| Formula | Space group | Functional | Result |
|---|---|---|---|
| CaMgTi$_2$O$_6$ | C2/c | DFT (r2SCAN) | quadrupole coupling size (Mg) 2.99 MHz; highest NQR line (Mg) 0.893 MHz; field gradient Vzz (Ti) 5.05 ×10²¹ V/m²; field gradient's asymmetry (Ti) 0.98; quadrupole coupling size (Ti) 30.2 MHz; highest NQR line (Ti) 5.80 MHz |
| AuSbS2 | C2/c | hybrid DFT (HSE06) | computed least direct gap 1.72 eV; computed band gap with spin-orbit coupling 1.65 eV; computed least direct gap with spin-orbit coupling 1.65 eV |